According to vdW-DF3-opt1, tetragonal K$_{2}$TeCl$_{4}$Br$_{2}$ (space group I4/mmm, No. 139) has a cell volume per atom of 29.2 Å³/atom.